[PBEsol+DMFT] AlCTi2 MAX phase, +4.5% biaxial strain in (10-10), no Poisson relaxation: maximum PM-phase persistent d-shell moment = 0.069 Bohr magnetons, maximum instantaneous local moment of a d shell = 1.553 Bohr magnetons, ratio of the quasiparticle effective mass to the band mass = 1.114
[PET-OMat-S (machine-learned potential)] Ca2Rh3Pt (space group R-3m): Voigt–Reuss–Hill shear modulus = 59.18 GPa, isotropic Young's modulus in the Voigt–Reuss–Hill (VRH) scheme = 153.9 GPa, elastic constant C11 = 205.5 GPa, elastic constant C12 = 90.11 GPa, elastic constant C13 = 85.79 GPa, elastic constant C33 = 222.0 GPa